{"formula": "NiO5SrY2", "sg": "No. 15", "xc": "r2SCAN+U", "mass density [g/cc]": 5.59, "E_hull (compound itself excluded from the hull) [meV atom⁻¹]": 45}
{"formula": "Sr2CaSbN", "sg": "P4/mmm", "xc": "DFT-r2SCAN", "volume [Å³/atom]": 26}